Sr2Y2O5 [No. 55] by DFT-r2SCAN => density 5.15 g/cm³, energy above competing phases 37 meV/atom, cohesive energy 6.34 eV/atom